Calculated properties

An oxygen monovacancy neighboring scandium on the hafnium site (VO–ScHf) in ferroelectric orthorhombic HfO2 (lowest formation energy configuration for each q) was studied in HSE06 (remark: not checked against measurements), where its V_rel (q = 0) equals -0.7 Å^3.
An oxygen monovacancy neighboring yttrium on the zirconium site (VO–YZr) in HfZrO4 (space group Pc) (atomically ordered alloy, global-minimum geometry for each charge state q) was studied in HSE06 (remark: not checked against measurements), where its relaxation volume in charge state +1 with the Fermi level at the valence band maximum equals 4.8 Å^3, its relaxation volume in charge state +1 with the Fermi level at the conduction band minimum equals 6.5 Å^3, its rate of change of the formation energy with equibiaxial tensile strain in (001), charge +1, Fermi level at the top of the valence band equals -45 meV/% and its linear coefficient of E_f(ε) for uniaxial stress in the [100] direction, ε > 0 in tension, charge state +1, ε_F at the VBM equals -28 meV/%.
Within DD-r2SCAN, hydrogen at an interstitial site neighboring zirconium on the aluminum site (H_i–Zr_Al) in α-Al2O3 (lowest formation energy configuration for each q) (remark: the pair may not be bound; not checked against measurements) is found to have a relaxation volume in charge state +2 with the Fermi level at the valence band maximum of 16.4 Å^3, a relaxation volume in charge state +2 with the Fermi level at the conduction band minimum of 32.5 Å^3, a rate of change of the formation energy with equibiaxial tensile strain in (001), charge +2, Fermi level at the top of the valence band of -170 meV/%, a strain derivative of the defect formation energy for uniaxial stress along [100] (tensile strain positive), charge state +2, E_F at the VBM, minimum over defect orientations of -89 meV/% and a max. dE_f/dε over orientations (uniaxial stress ∥ [100], tensile ε > 0, q = +2, E_F = E_VBM) of -8 meV/%.
Within HSE06, magnesium on the silicon site neighboring aluminum on the silicon site (MgSi–AlSi) in 4H-SiC (space group P63mc) (lowest formation energy configuration for each q) (remark: the spin is unsure; not checked against measurements) is found to have a relaxation volume in charge state -1 with the Fermi level at the valence band maximum of 11.3 Å^3, a relaxation volume in charge state -1 with the Fermi level at the conduction band minimum of 10.9 Å^3, a rate of change of the formation energy with equibiaxial tensile strain in (001), charge -1, Fermi level at the top of the valence band of -300 meV/%, a strain derivative of the defect formation energy for uniaxial stress along [100] (tensile strain positive), charge state -1, E_F at the VBM, minimum over defect orientations of -153 meV/% and a max. dE_f/dε over orientations (uniaxial stress ∥ [100], tensile ε > 0, q = -1, E_F = E_VBM) of -102 meV/%.